First-principles data

Task: estimate the r2SCAN+rVV10 result for a surface Ge atom (bonded to 3 Ge, and to N of the adsorbate; 0.4 Å below the adsorbate-free surface's top heavy atom) beside the adsorbed product of the step Ta(NMe2)5 → Ta(NMe2)4* + NMe2* on bare Ge(100), with buckled dimers (p(2×2)) (coverage 0.78 per nm²) (remark: the product may have lower forms).
Answer: shortest bond length Ge-Ge 2.49 Å, longest bond length Ge-Ge 2.54 Å and bond length Ge-N (to the adsorbate) 1.90 Å